Simulation summary

- Eu2GeSe4 in #4: PBEsol+U (remark: signs depend on the cell's orientation) e14 coefficient 0.01 C m⁻², e16 coefficient -0.07 C m⁻², e21 coefficient -0.10 C m⁻², e22 coefficient -0.62 C m⁻², e23 coefficient -0.06 C m⁻², e25 coefficient 0.05 C m⁻²